{"formula": "(110)-oriented IrRuSc2 surface", "sg": "Fm-3m, cubic", "case": "4.5 Å film", "xc": "r²SCAN+SOC", "γ_surf [J m⁻²]": 2.09}
{"formula": "double perovskite La2MgGeO6", "case": "cadmium-on-lanthanum substitution, 1 in 6", "xc": "DFT (PBEsol)", "remark": "doubtful: the moment doesn't fit the electron count, so bands are partly filled on this k-mesh", "total magnetic moment per cell [Bohr magnetons]": 0.615, "maximum atom-resolved spin moment [Bohr magnetons]": 0.050}
{"formula": "Ni9Co3Fe4", "sg": "P-4m2, tetragonal", "case": "palladium-on-nickel substitution (site 3 of 5), 11.1% Pd", "xc": "DFT (r2SCAN)", "D(E) averaged from about 0.4 eV below to about 0.4 eV above EF [states/eV per atom]": 0.582, "spin polarization near the Fermi level [%]": -51.68, "total magnetic moment per cell [Bohr magnetons]": 23.22, "maximum atom-resolved spin moment [Bohr magnetons]": 3.263}
{"formula": "L10 AlTi", "xc": "WC", "D(E) averaged from about 0.4 eV below to about 0.4 eV above EF [states/eV per atom]": 0.898}
{"formula": "ZnBeTe2", "sg": "Pmc2_1, orthorhombic", "xc": "DFT (PBEsol)", "remark": "without LO-TO splitting", "highest Γ-point phonon frequency [1/cm]": 474}
{"formula": "(10-11)-oriented Ta2N surface", "sg": "P-31m, trigonal", "case": "10.0 Å film", "xc": "vdW-DF-cx", "E_vac − EF [eV]": 3.08}
{"formula": "Cu2GeS3", "sg": "Imm2", "case": "Si substituting for Cu, 25% Si", "xc": "r²SCAN+rVV10", "D(E) averaged from about 0.4 eV below to about 0.4 eV above EF [states/eV per atom]": 0.293}
{"formula": "SnBiAgS4", "sg": "Imma, orthorhombic", "case": "titanium-on-tin substitution, 1 in 4", "xc": "hybrid DFT (HSE06)", "calculated largest eigenvalue gap in the neighborhood of the Fermi level [eV]": 0.770, "calculated highest occupied to lowest unoccupied eigenvalue gap [eV]": 0.770}